Simulation summary

According to rev-vdW-DF2, rhombohedral ordered GaSe₀.₅S₀.₅ (space group R3m) (-1% biaxial strain parallel to (0001)) has a lowest optical phonon frequency at Γ (imaginary shown as negative) of 63.06 1/cm.
At the DFT-PBEsol level, tetragonal AgAsIn₂S₂ (space group I-4m2) shows a theoretical band gap of 0.00 eV.
According to optB86b-vdW, Rb4KNaLi2Te4 (space group I-42m) has a theoretical band gap of 2.14 eV.
According to RPA@r²SCAN, trigonal C₂CrN₂Nb₃ (space group P3m1) has a formation energy of -0.58 eV/atom.
At the MACE-MPA-0 (machine-learned potential) level, cubic FeZn₆ (space group Fm-3m) shows a lowest optical phonon frequency at Γ (imaginary shown as negative) of 56.66 1/cm.
According to WC, tetragonal MnPt₂Sc (space group P4/mmm) (-3.6% biaxial strain parallel to (001)) has a density of electronic states g(E) within roughly 0.2 eV on either side of the Fermi level of 0.514 states/eV per atom, a mean Fermi velocity ⟨vF⟩ of 4.120 10⁵ m/s, a spin polarisation near the Fermi level of -58.29 %, a largest atomic spin magnetic moment of 3.337 Bohr magnetons, a uniaxial magnetocrystalline anisotropy constant Ku (positive for easy axis) of 5.561 MJ/m³ and an orbital moment m_orb of the most strongly magnetic element of 0.054 Bohr magnetons.
At the DFT (r2SCAN) level, Sc3GaAl4N8 (space group Cm) (remark: doubtful) shows a reciprocal of the direction-averaged inverse hole effective mass of 3.832 m₀.
According to PET-MAD-S 1.6 (machine-learned potential), rhombohedral C₆Nb₅Ta (space group R32) (-0.5% biaxial strain parallel to (0001)) has a volume of 13.0 A^3/atom.
According to DFT (r2SCAN), orthorhombic BeGeTe₄Tl₂ (space group Fmm2) has a length of lattice vector a of 12.04 Å, a b lattice parameter of 12.12 Å, a cell length c of 19.96 Å, a density of 6.851 g cm⁻³ and an average nearest-neighbor distance of 2.725 Å.
According to GW (G₀W₀@HSE06), BaCu2TiS4 (space group I222) (at 4.5 GPa) has a theoretical direct gap Eg,dir of 1.492 eV.
According to DFT-PBEsol, tetragonal FeGaPd₂ (space group P4/mmm) (remark: doubtful) has a magnetocrystalline anisotropy energy (positive for an easy axis) of 0.158 meV atom⁻¹ and a uniaxial magnetocrystalline anisotropy constant Ku (positive for easy axis) of 1.835 MJ/m³.
According to DFT (r2SCAN), rhombohedral BeCu₄S₅ (space group R3m) (+0.5% biaxial strain parallel to (11-20)) has a (11-20) out-of-plane strain of -0.521 %.
At the DFT (r2SCAN) level, Au2InBi2 (space group P63/mmc) (at 8 GPa) shows a relative change in volume ΔV/V0 of -8.268 %.
According to GW (G₀W₀@r²SCAN), monoclinic C₂H₃AuClN (space group P2₁/m) (P = 2 GPa) has a theoretical direct gap Eg,dir of 5.301 eV.
According to DFT-PBEsol, tetragonal CaFeP₂Rh (space group I-4m2) has a lowest optical phonon frequency at Γ (imaginary shown as negative) of 168.4 1/cm.
At the WC level, NbSi2O6 (space group P-31m) (remark: doubtful: it includes the strain energy of another functional's geometry) shows a formation energy of -2.68 eV/atom.
At the BEEF-vdW level, orthorhombic AuCuMn₄Pt₂ (space group C222) (remark: doubtful: it includes the strain energy of another functional's geometry) shows a formation energy of -0.26 eV/atom.
At the DFT (r2SCAN) level, tetragonal La₂Mg (space group I4/mmm) shows a length of lattice vector a of 4.021 Å, a cell length c of 12.35 Å, a density of 5.026 g cm⁻³, an average nearest-neighbor distance of 3.429 Å, a minimum first-shell coordination distance d_min of Mg of 3.429 Å and a longest Mg bond length in the first coordination shell of 3.429 Å.
According to TM, KAlSeS (space group P-1) (P-1 order with 43% unlike pairs) (remark: doubtful) has a reciprocal of the direction-averaged inverse hole effective mass of 1.524 m₀.
At the r²SCAN+rVV10 level, CSe2 (space group P63/mmc) shows a density of electronic states g(E) within roughly 0.2 eV on either side of the Fermi level of 0.592 states/eV per atom and a relative energy E_rel (reference: Cmce structure) of 988.3 meV atom⁻¹.
According to MACE-MPA-0 (machine-learned potential), trigonal Ca₂CdO₃ (space group P-3m1) (with the lattice vectors of Ca₂MgO₃) has a c44 of 83.22 GPa, a Poisson's ratio (Voigt–Reuss–Hill average) of 0.304, a polycrystalline longitudinal sound velocity of 7.297 km/s, a vt (polycrystal) of 3.871 km/s and a Debye temperature derived from elastic moduli of 553.9 K.
According to MACE-MPA-0 (machine-learned potential), Bi2Ir2O7 (space group Fd-3m) has a volume of 12.9 A^3/atom.
According to DFT-PBEsol, rhombohedral F₆K₂ScTl (space group R3) has a reciprocal of the direction-averaged inverse hole effective mass of 3.417 m₀.
At the HISS level, rhombohedral CdMn₃Se₂Te₂ (space group R3m) (P = 0.5 GPa) (remark: not the ground state) shows a total magnetic moment per atom of 1.88 Bohr magnetons per atom.
At the hybrid DFT (HSE06) level, Ta2RuGe2 (space group P4/mbm) shows a density of electronic states g(E) within roughly 0.2 eV on either side of the Fermi level of 0.143 states/eV per atom.
According to DFT-PBEsol, monoclinic Ce₂ClNO (space group P2₁/m) has a density of electronic states g(E) within roughly 0.4 eV on either side of the Fermi level of 2.411 states/eV per atom, a spin polarisation near the Fermi level of 72.52 %, a largest atomic spin magnetic moment of 0.806 Bohr magnetons and an energy relative to the P3m1 ordering with 100% unlike pairs of 1.719 meV atom⁻¹.
At the MN15-L level, A15 Nb₃Si (space group Pm-3n) ([001] axis strained uniaxially by +2.4%) shows a density of electronic states g(E) within roughly 0.2 eV on either side of the Fermi level of 1.152 states/eV per atom.
According to PBEsol+DMFT, tetragonal BiCuFe (space group P4/nmm) ([001] axis strained uniaxially by -0.8%) has a theoretical band gap of 0.00 eV.
At the DFT (r2SCAN) level, rhombohedral BiLaO₆Zn₂ (space group R-3) shows a volume of 14.3 A^3/atom.
At the hybrid DFT (HSE06) level, monoclinic MoO₆Sr₃ (space group P2₁/c) shows a theoretical direct gap Eg,dir of 3.885 eV.
At the DFT (r2SCAN) level, orthorhombic Bi₂N₂OSTh₄ (space group C222) (+1% biaxial strain parallel to (100)) shows a strain energy of 2.187 meV atom⁻¹ and a mean in-plane normal stress in the tension-positive convention of 1.592 GPa.
At the DFT (r2SCAN) level, tetragonal Co₃Ni₂ (space group P4/mmm) shows a density of electronic states g(E) within roughly 0.2 eV on either side of the Fermi level of 0.757 states/eV per atom, a spin polarisation near the Fermi level of -63.16 % and a largest atomic spin magnetic moment of 1.916 Bohr magnetons.